Calculated properties

One impact of a neutral 14 eV Ar atom on (0001) surface of graphite (incidence angle 60° from the surface normal, impact parameters 1.79 and 1.37 Å to two top-layer C atoms, slab at 0 K) was studied in r²SCAN molecular dynamics (remark: not checked against measurements; one trajectory, not a mean), where its number of broken bonds remaining in the slab equals 0.00.
One impact of a neutral 25 eV Ar atom on rearranged form of amorphous SiO2 with F (incident along the normal, aimed at a point 0.1 Å from the middle of the widest gap between the top atoms, on a line that passes 1.84 Å from F 0.5 Å below the top and 1.56 Å from O 1.2 Å below the top, slab at 0 K) was studied in r²SCAN molecular dynamics (remark: not checked against measurements; one trajectory, not a mean; a learned potential made the glass), where its number of the slab's bonds left broken (between the atoms that remain, after relaxing) equals 2 and its number of new bonds in the slab (between the atoms that remain, after relaxing) equals 2.
Within r²SCAN molecular dynamics, one impact of a neutral 50 eV Ar atom on Si(100)-2×1 fully covered by Cl-Si-Si-Cl dimers (incident at 55° from the normal, on a line that passes 1.76 Å from Cl 1.9 Å above the top and 0.50 Å from Cl 1.9 Å above the top, slab at 0 K) (remark: not checked against measurements; one trajectory, not a mean) is found to have a number of the slab's bonds left broken (between the atoms that remain, after relaxing) of 4 and a number of new bonds in the slab (between the atoms that remain, after relaxing) of 4.
Within r²SCAN molecular dynamics, one impact of a neutral 25 eV He atom on bare W(100) surface (incident along the normal, on a line that passes 1.87 Å from W at the top and 1.94 Å from W at the top, slab at 0 K) (remark: not checked against measurements; one trajectory, not a mean) is found to have a number of broken bonds remaining in the slab of 0.00.
One impact of a neutral 15 eV Ar atom on bare Cu(111) surface (incident along the normal, aimed at a point 0.1 Å from the middle of the widest gap between the top atoms, on a line that passes 1.36 Å from Cu at the top and 1.47 Å from Cu at the top, slab at 0 K) was studied in r²SCAN molecular dynamics (remark: not checked against measurements; one trajectory, not a mean), where its number of broken bonds remaining in the slab equals 0.00.
Within r²SCAN molecular dynamics, one impact of a neutral 15 eV Ar atom on fluorinated monoclinic HfO2(-111), with 18.3 F per nm² (incident along the normal, on a line that passes 1.14 Å from F 1.0 Å above the top and 1.30 Å from Hf 0.5 Å below the top, slab at 0 K) (remark: not checked against measurements; one trajectory, not a mean) is found to have a number of the slab's bonds left broken (between the atoms that remain, after relaxing) of 1 and a number of new bonds in the slab (between the atoms that remain, after relaxing) of 0.00.
One impact of a neutral 14.3 eV Xe atom on bare Pt(111) (incident at 45° from the normal, on a line that passes 0.44 Å from Pt at the top and 1.89 Å from Pt at the top, slab at 0 K) was studied in RPBE molecular dynamics (remark: not checked against measurements; one trajectory, not a mean), where its number of broken bonds remaining in the slab equals 0.00.